First-principles data

crystal, space group, theory, result
Pd₂MgY₃, "P4/mmm, no. 123", r2SCAN, spectral reflectance R(λ) at 450 nm 42 %; spectral reflectance R(λ) at 550 nm 49 %; spectral reflectance R(λ) at 633 nm 55 %; spectral reflectance R(λ) at 650 nm 57 %
Co4Pd2Pt, Cmmm, r2SCAN, magnetization 1.11 T; degree of spin polarisation at the Fermi energy -60 %
In₄Y₃La, "Pmma, no. 51", r2SCAN, N(EF) 0.49 per eV per atom
SnAl₄Te₇, "Pmn2₁, no. 31", r2SCAN+rVV10, calculated smallest same-k valence-to-conduction gap with SOC 1.76 eV
Rh₄ThB₄, "P4₂/nmc, no. 137", r2SCAN, N(EF) 0.35 per eV per atom
C₈H₁₀MnN₁₂, "P-1, no. 2", r2SCAN+rVV10, magnetization 0.19 T
MgSnAsP, I212121, r2SCAN+rVV10 shifted to the HSE06 gap, refractive index along the a axis at 589 nm 3.51; b-axis refractive index at 589 nm 3.48; refractive index nc at 589 nm 3.55
Ni₉CoGe₂, "P4/mmm, no. 123", r2SCAN, width of the hyperbolic region 0.00 eV; absorptive part ε2 of the interband dielectric function averaged from 800 to 2500 nm 70
SnZnKRb, "P2₁/m, no. 11", r2SCAN, average Bader volume of Rb 33.5 Å3; average Bader volume of K 26.2 Å3; average Bader volume of Zn 32.8 Å3; average Bader volume of Sn 57.0 Å3
Sr2CaI6, C2/m, r2SCAN+rVV10, effective mass of electrons along the crystallographic b axis 0.53 m_e; effective electron mass at 25° to the ab-plane normal 0.62 m_e; conduction-band effective mass at 2° from [10−1] 0.84 m_e
K2NaGeF8, P-1, r2SCAN, E above hull 57 meV per atom; cohesive energy (E_coh) 3.83 eV/atom; mass density 3.14 g/cm^3
Ca₃AsP₂, "P-62m, no. 189", r2SCAN+rVV10, calculated band gap Eg 0.50 eV
AlAg₂SrS₄, "I222, no. 23", r2SCAN, "abs. cross section per particle volume (small sphere in water, 400–700 nm) 5.5 μm²/μm³; abs. cross section per particle volume (small sphere in water, 700–1350 nm) 10 μm²/μm³"
Ga₄Ir₂La₃, "C2/m, no. 12", r2SCAN, unscreened plasma energy of the conduction electrons 3.36 eV; minimum unscreened plasma energy over polarizations 2.61 eV; lowest plasmon excitation energy 13.33 eV; −ε1/ε2 at 633 nm 0.33; absorptance averaged over the solar spectrum in the opaque limit 41 %; visible light transmittance of a 10 nm film 35 %
Hf6WSb2, P-62m, r2SCAN, worst-axis ρ0λ 46.7 ×10⁻¹⁶ Ω m²
C₁₂H₁₆CuN₄O₄, "P2₁/c, no. 14", r2SCAN+rVV10, bulk modulus K 19 GPa